When C on N's site next to Ti on Al's site in wurtzite AlN (P63mc) (charge +1, spin 1/2, about C3v symmetry, nucleus: Al with 4 N at 1.89 to 1.90 Å, 2.97 Å from the atom with the most spin) is calculated with DD-PBE0 on HSE06 geometries, the e²qQ/h of ²⁷Al is 1.43 MHz and the site spin magnetisation (Voronoi-cell integration) is -0.002 electrons.